Calculated properties

Task: estimate the DFT (PBEsol) result for a neutral N interstitial in YSc3AlN5 (Cm) (30-atom cell, from the pure elements) (remark: doubtful).
Answer: formation energy 1.70 eV

Task: estimate the r²SCAN+rVV10 result for ordered In₀.₅Ga₀.₅As₀.₇₅Sb₀.₁₂₅P₀.₁₂₅ (Pm) (remark: doubtful: it includes the strain energy of another functional's geometry).
Answer: formation energy from the elements -0.32 eV per atom